compound & symmetry & system & theory & substitution energy [eV] \\
\hline
ScAgP$_2$S$_6$ & P$\bar{3}$1c & Ca$_\text{Sc}$ defect, 1/4 substitution & MACE-MPA-0+D3(BJ) (machine-learned potential) & 0.7 \\